r2SCAN+SOC predicts that electron transport in orthorhombic FeTaP (#62) (remark: The undoped crystal's own electrons and holes change the coefficient by 10 μV/K or more up to 10²¹ per cm³ at 300 K, up to 10²¹ at 600 K and up to 10²¹ at 900 K, and the second set's often at heavier doping and lower temperature too. Those values hang on the overlap, and on giving electrons and holes the same relaxation time. r2SCAN can close a real gap. HSE06 gives these bands no gap) has a Seebeck coefficient at 600 K (doping 1e+18 per cm³) of -6 μV/K, a Seebeck coefficient at 600 K (doping 1e+19 per cm³) of -6 μV/K, a Seebeck coefficient at 600 K (doping 1e+20 per cm³) of -6 μV/K and a Seebeck coefficient at 600 K (doping 1e+21 per cm³) of -6 μV/K.